Computed values

Q: What does DFT-PBEsol give for Ga2PAs [P3m1] (P3m1 order with 17% unlike pairs)?
A: The energy relative to the P3m1 order with 33% unlike pairs is -0.101 meV/atom.